First-principles data

Compound & Symmetry & System & Method & Remark & Result \\
\hline
F-loss channel forming CF$_3$C(O)CF$_2$⁻ in DEA to gaseous (CF$_3$)$_2$CO & - & parent molecule: hexafluoroacetone & CCSD(T)//ωB97X-D3(BJ) & not checked against measurements & thermochemical threshold at 0 K 2.37 eV \\
Ir(111) slab with a p(2×2) array of O adatoms in threefold fcc positions (¼ monolayer) & - & O atom (bonded to H and C, and to Ir of the surface) of intact adsorbed CF3COOH, θ = 0.98 nm⁻² & RPBE ΔSCF on r²SCAN+rVV10 geometries & not checked against measurements; at best metastable, as a reacted form is lower; a bond of the surface opens & O 1s CLS with the bare substrate's work function added, vs. gaseous CF$_3$COOH (O site bonded to H and C) -4.23 eV \\
unsupported 6-cation-layer (100) slab cleaved from ferroelectric o-ZrO$_2$ (Pca21) & - & polar axis along c, 2 NH$_3$ adsorbed on each surface per 26 Å² cell & PBEsol on r²SCAN+rVV10 geometries & not checked against measurements & specific surface energy (mean of both faces, relative to the crystal and free NH3 at 0 K) 0.41 J m⁻²; formation energy relative to monoclinic P21/c bulk and gas-phase NH$_3$ at 0 K 162.0 meV per cation; E(parent bulk) − E(monoclinic P21/c bulk) 52.3 meV per cation; binding energy per adsorbed NH$_3$ relative to the pristine film (negative for favorable binding) -0.841 eV \\
aqueous-phase scission of the germanium–oxygen bond in Ge(OH)F$_2$-OGe(OH)$_3$ (a molecular model for GeO$_2$) by HF & - & plus 3 explicit H2O, etchant conc. 1 M, proceeding associatively & ωB97M-V/SMD//B3LYP-D4 & this method missed its lab check & gas-phase electronic contribution to ΔG‡ at 25 °C 10.8 kJ/mol; implicit solvation contribution to the free energy barrier at 25 °C 30.8 kJ/mol; ΔZPVE term in ΔG‡ (25 °C) -1.1 kJ/mol; thermal enthalpy component of the free energy barrier at 25 °C -2.8 kJ/mol; entropic component of the activation free energy (−TΔS, 25 °C) 4.9 kJ/mol \\
an isolated pair of neutral P and Sc atoms & - & lowest electronic state found, spin-unrestricted & scalar-relativistic r²SCAN & - & number of unpaired electrons (n$_α$ − n$_β$) at r = 0.15 Å 2; number of unpaired electrons (n$_α$ − n$_β$) at r = 0.2 Å 2; number of unpaired electrons (n$_α$ − n$_β$) at r = 0.25 Å 2; number of unpaired electrons (n$_α$ − n$_β$) at r = 0.3 Å 2; number of unpaired electrons (n$_α$ − n$_β$) at r = 0.35 Å 2; number of unpaired electrons (n$_α$ − n$_β$) at r = 0.4 Å 2 \\
a-Al$_2$O$_3$ with a surface OH coverage of 7.2 per nm² & - & reaction [C2H3O2]* + Ru(tmm)(CO)3 → [C2H3O2]Ru(tmm)(CO)2* + CO (Ru(tmm)(CO)3 = tricarbonyl(trimethylenemethane)ruthenium) at a full inhibitor layer of acetic acid (bound by AcOH + OH* → C2H3O2* + H2O; 5.4 per nm²), in-plane cell area 1.11 nm², pressure of the gas 10 Pa & transition-state theory on r²SCAN+rVV10 & not checked against measurements; an unconfirmed saddle; one patch of a glass that a learned potential made; the reference layer relaxed to a lower form; the slab has a lower form; with estimated vibrations & log10 of the net turnover frequency in s⁻¹ at 150 °C, neglecting competing reactions -16.2; log10 of the net turnover frequency in s⁻¹ at 250 °C, neglecting competing reactions -13.4; log10 of the net turnover frequency in s⁻¹ at 350 °C, neglecting competing reactions -11.5 \\
borophosphosilicate glass (Si$_{28}$B$_6$P$_4$O$_{75}$, B:P:Si = 3:2:14) & - & one H2O molecule & transition-state theory on rev-vdW-DF2 on r²SCAN+rVV10 geometries & not checked against measurements; the glass is a bond-switching model; may hold only below about 10^2 Pa; uncertain by an order of magnitude or more; a real film may be far more permeable; in some cells a lower path may be missing & log₁₀[P/(mol m⁻¹ s⁻¹ Pa⁻¹)] for the dilute gas at 25 °C, 5-cell median -18.8 \\
SiH3 adsorbed on Si-terminated NiSi2(111) precovered with 3.3 acac per nm² & - & 1.54 nm² cell, acac: acetylacetonate & rev-vdW-DF2 & - & net QTAIM charge on the adsorbate -0.08 e; work-function difference between the surface with and without the adsorbate -0.23 eV; highest adsorbate normal-mode frequency (harmonic approximation) 2197 1/cm \\
CH3NCH2 adsorbed on Al-terminated RuAl(100) & - & - & rev-vdW-DF2 & this method missed its lab check & E$_{ads}$ (negative if bound) -1.63 eV; ΔE$_{form}$ with CH$_4$, NH$_3$ and H$_2$ gases as the energy reference 1.47 eV \\
Al(N(CH$_3$)$_2$)3 + IrF$_6$ → Al(N(CH$_3$)$_2$)3F + IrF$_5$ (all species adsorbed, IrAl(110), Al/Ir termination) & - & - & optB88-vdW//rev-vdW-DF2 & the same calculation in rev-vdW-DF2 missed its lab check; the surface itself rearranges; only an estimate, as no saddle converged; the top lies below the separated reactants or products & E$_{TS}$ − E$_{IS}$, with the reactants adsorbed separately as the initial state -0.02 eV \\
quartz (SiO$_2$) & P3$_2$21 & Os substitutional on Si, M$_{tot}$ = 0 μ_B at q = 0, M$_{tot}$ = 1 μ_B at q = -1, metastable state at q = -1 & DD-r²SCAN & the spin is unsure; a lower electronic state was found; such values missed their lab check & emission FWHM at 0 K for electron capture in charge state 0 0.55 eV; PL FWHM (0 K, hole capture, initial charge -1) 0.63 eV \\
(100)-(2×1) Si$_{0.5}$Ge$_{0.5}$ with one H on each dimer atom & - & etch step (*Si)2(*SiH)GeH + HCl(g) → (*Si)2GeHCl + *SiH2 (HCl breaking the Ge-Si dimer bond), site with one Ge atom initially bonded to one H (1.54 Å) and three Si (2.40, 2.41, 2.44 Å), 1.22 nm² surface cell & r²SCAN+rVV10 & one random arrangement of the alloy & change in zero-point energy on adsorption, before reaction 0.03 eV; reaction ZPE change, ΔZPE_rxn (product minus separated reactants) 0.06 eV \\